Computed values

r2SCAN+rVV10 predicts that Zr3Te2S4 [P3m1] has a partial DOS of Zr 4d states at EF per eV and Zr atom of 0.24, a partial DOS of Te 5s states at EF per eV and Te atom of 0.001, a partial DOS of Te 5p states at EF per eV and Te atom of 0.063 and a partial DOS of S 3p states at EF per eV and S atom of 0.048.